RPBE//r2SCAN+rVV10 predicts that the reaction O-AlCl2* + H2O2 → O-AlCl(OOH)* + HCl (co-reactant's ligand exchange; following O-H* + AlCl3 → O-AlCl2* + HCl; the grafted Al is bonded to one O and one OH of the surface) on α-cristobalite SiO2(101) with 4.9 single silanols per nm² (1.63 nm² cell) (remark: not checked against measurements) has a reactant adsorption energy (negative if bound) of -0.43 eV, a ΔE from infinitely separated reactants to infinitely separated products of 0.25 eV, an E(adsorbed products before desorption) − E(separated reactants) of 0.20 eV and an E_des of the gas-phase product of 0.06 eV.